DFT results

β-Si3N4 (0001) surface with NH2 and NH densities of 6.0 and 6.0 nm⁻², respectively, reaction N-H* + HfI4 → N-HfI3* + HI (first ligand exchange), surface cell area 1.50 nm²
functional: transition-state theory on HSE06-D3(BJ)//r²SCAN+rVV10
remark: r2SCAN+rVV10 missed its lab check on barriers; a lower path may exist; the products lie above the transition state
common logarithm of the rate constant in s⁻¹ for the adsorbed reactant to cross the barrier at 100 °C: 6.3
common logarithm of the rate constant in s⁻¹ for the adsorbed reactant to cross the barrier at 200 °C: 7.6
common logarithm of the rate constant in s⁻¹ for the adsorbed reactant to cross the barrier at 300 °C: 8.4
common logarithm of the rate constant in s⁻¹ for the adsorbed reactant to cross the barrier at 400 °C: 9.0

MgO(111) (hydroxylated, bridging OH: 13.1 nm⁻²), Cl atom (bonded to Zr; accepting an H bond from O; one of 4 alike) of intact adsorbed ZrCl4, surface concentration Γ = 1.09 nm⁻²
functional: PBEsol ΔSCF on r²SCAN+rVV10 geometries
remark: its lab check passed, but had no case like this
binding energy Eb of the chlorine 2p3/2 level with respect to the vacuum level of the surface without adsorbates (calibrated to one measured line): 200.76 eV

atomic H adsorbed on Ni/Si-terminated NiSi(111) precovered with 1.9 (EtCp) per nm², 1.54 nm² surface supercell
functional: rev-vdW-DF2
remark: this method missed its lab check on clean surfaces
formation energy w.r.t. H2 gas: -0.60 eV

wurtzite AlN, complex of Ti at the Al position and O at the N position, charge +1, spin 1/2, about Cs symmetry, nucleus: Al with 4 N at 1.87 to 1.91 Å, 2.98 Å from the atom with the most spin, mean of 2 alike
functional: HSE06
remark: the isotropic part lacks core polarization
isotropic ²⁷Al HFCC: 2.78 MHz
²⁷Al dipolar hyperfine coupling b (A∥ = a_iso + 2b): 0.70 MHz

transfer of one hydrogen atom from HCOOH* to the surface, leaving HCOO*, on Rh(211) initially covered with 1.7 Cp rings/nm², 1.78 nm² surface supercell
functional: harmonic transition-state theory on optB88-vdW//rev-vdW-DF2
remark: the same calculation in rev-vdW-DF2 missed its lab check on clean surfaces' barriers; the search may have missed a lower arrangement of the layer; any barrier to entering the layer is left out
log10 of the reactive sticking coefficient at 300 °C, neglecting site blocking by the layer: 0.0

HfO2 (space group Pca21), W at the Hf position, charge -3, spin 1/2, about C1 symmetry, nucleus: Hf with 7 O at 2.05 to 2.25 Å, 3.62 Å from the atom with the most spin
functional: PBEsol on HSE06 geometries
remark: hardly checked against measurements for such a metal; the electron may be partly the host's own; the isotropic part lacks core polarization
¹⁷⁷Hf Fermi contact hyperfine interaction: 13.3 MHz
¹⁷⁷Hf dipolar HFC A_dip (A∥ = A_iso + 2A_dip): 0.46 MHz

wurtzite GaN (space group P63mc), complex of Li at the Ga position and Ge at the Ga position, lowest-energy configuration for each charge state
functional: HSE06
remark: not checked against measurements
relaxation volume ΔV_rel of the 0 charge state: 1.0 Å^3
dE_f/dε for biaxial strain in the (001) plane, tension positive, q = 0: -47 meV/%
lowest slope of formation energy vs. tensile strain among defect orientations, uniaxial stress along [100], charge 0: -18 meV/%
dE_f/dε for uniaxial stress ∥ [100] (ε > 0 in tension, q = 0, max. over orientations): -15 meV/%

rearranged form of bare C54-TiSi2(001), after adsorbing 0.6 N per nm², removal of one surface atom as Ti(g), 1.57 nm² cell
functional: rev-vdW-DF2//r²SCAN+rVV10
remark: not checked against measurements; a rebuilt layer, which a real surface needn't reach; an upper bound
ΔE_rem (minimum over sites found, any ligands supplied by the surface): 7.09 eV